First-principles data

gas-phase electron-impact dissociative ionization IrOBr₂ + e⁻ → O⁺ + IrBr₂ + 2e⁻
functional: PBE0-D3(BJ)//ωB97X-D3(BJ)
remark: not checked against measurements
thermochemical threshold at 0 K: 18.10 eV

gas-phase dissociative electron attachment e⁻ + Rh(hfac)(CO) → Rh(hfac)⁻ + CO, hfac: hexafluoroacetylacetonato
functional: ωB97M-V//ωB97X-D3(BJ)
remark: not checked against measurements; spin-contaminated
thermochemical threshold at 0 K: 0.34 eV

gas-phase electron-impact dissociative ionization WCl₅(NCO) + e⁻ → Cl⁺ + WCl₄(NCO) + 2e⁻
functional: r2SCAN-D4//ωB97X-D3(BJ)
remark: not checked against measurements
thermochemical threshold at 0 K: 15.62 eV

the gas-phase dissociative ionization e⁻ + GeS → Ge⁺ + S + 2 e⁻
functional: PBE0-D3(BJ)//ωB97X-D3(BJ)
remark: not checked against measurements
thermochemical threshold at 0 K: 13.38 eV

electron-impact fragmentation of BCl₂(OSiH₃) gas into the cation BCl(OSiH₃)⁺ and the atomic anion Cl⁻
functional: ωB97M-V//ωB97X-D3(BJ)
remark: not checked against measurements
thermochemical threshold at 0 K: 7.89 eV

the gas-phase dissociative ionization e⁻ + MgHEt → MgH + C2H5⁺ + 2 e⁻
functional: ωB97M-V//ωB97X-D3(BJ)
remark: not checked against measurements
thermochemical threshold at 0 K: 10.47 eV

the gas-phase dissociative electron attachment e⁻ + InMe(NH2)2 → In(NH2)2⁻ + CH3
functional: PBE0-D3(BJ)//ωB97X-D3(BJ)
remark: not checked against measurements
thermochemical threshold at 0 K: 0.92 eV

reaction Si₂HCl₅(g) + e⁻ → SiCl₃⁻(g) + SiHCl₂(g), parent molecule: pentachlorodisilane
functional: ωB97M-V//ωB97X-D3(BJ)
remark: not checked against measurements
thermochemical threshold at 0 K: 0.29 eV

gas-phase dissociative ionization e⁻ + n-C4H10 → nPr⁺ (rearranged) + CH3 + 2 e⁻, parent molecule: butane
functional: r2SCAN-D4//ωB97X-D3(BJ)
thermochemical threshold at 0 K: 10.63 eV

gas-phase electron-impact dissociative ionization PFCl + e⁻ → Cl⁺ + PF + 2e⁻
functional: r2SCAN-D4//ωB97X-D3(BJ)
remark: not checked against measurements
thermochemical threshold at 0 K: 16.61 eV

reaction Ir(CO)(N₂)(g) + e⁻ → Ir(N₂)⁻(g) + CO⁺(g) + e⁻
functional: PBE0-D3(BJ)//ωB97X-D3(BJ)
remark: not checked against measurements; a ground state's spin is unsure
thermochemical threshold at 0 K: 15.81 eV

VH₂⁻ + H dissociation channel of electron attachment to an isolated VH₃ molecule
functional: ωB97M-V//ωB97X-D3(BJ)
remark: not checked against measurements
thermochemical threshold at 0 K: 1.50 eV

reaction IrCl(CO)₃(g) + e⁻ → IrCl(CO)₂(g) + CO⁺(g) + 2e⁻
functional: B2GP-PLYP-D3(BJ)//ωB97X-D3(BJ)
remark: not checked against measurements
thermochemical threshold at 0 K: 15.54 eV

dissociative electron attachment to gas-phase Co(OAc)₂ forming OAc⁻ and Co(OAc)
functional: B2GP-PLYP-D3(BJ)//ωB97X-D3(BJ)
remark: not checked against measurements; spin-contaminated; an electronic state is unsure
thermochemical threshold at 0 K: 2.02 eV

the gas-phase dissociative ionization e⁻ + CHCl=CHCl → CHClCCl⁺ + H + 2 e⁻, parent molecule: (Z)-1,2-dichloroethylene
functional: B2GP-PLYP-D3(BJ)//ωB97X-D3(BJ)
remark: this method's mean absolute error is over its lab check's limit
thermochemical threshold at 0 K: 13.22 eV

the gas-phase ion-pair formation e⁻ + ReH4 → ReH3⁺ + H⁻ + e⁻
functional: ωB97M-V//ωB97X-D3(BJ)
remark: not checked against measurements
thermochemical threshold at 0 K: 9.78 eV